Calculated properties

## KLaAg2I6 [R3]
PBEsol+D3(BJ) results
remark: doubtful: it includes the strain energy of another functional's geometry
ΔH_f: -1.21 eV per atom